Computed values

1. BaNiCuZn [#160]: r²SCAN (remark: metallic, and in good metals electrons carry most of the heat) K/μ 2.77, longitudinal sound velocity 3.69 km s⁻¹, shear wave velocity 1.82 km s⁻¹, mean sound velocity vm 2.04 km s⁻¹, θ_Debye 219 K, κL,min 0.53 W m-1 K-1
2. Sc₄Co₃Pt [#47]: r²SCAN (remark: metallic, and in good metals electrons carry most of the heat) K/μ 1.72, longitudinal sound velocity 5.32 km s⁻¹, shear wave velocity 3.05 km s⁻¹, mean sound velocity vm 3.39 km s⁻¹, θ_Debye 399 K, κL,min 0.99 W m-1 K-1